Simulation summary

We ran WC on a 2D sheet of MoReS2Se2 and found that its density of states within about 0.2 eV of the Fermi level is 0.474 states/eV per atom.
We ran PBEsol on barium bismuth tantalum oxide (Ba2BiTaO6) (P4/mmm, tetragonal) and found that its density of states within about 0.2 eV of the Fermi level is 0.102 states/eV per atom.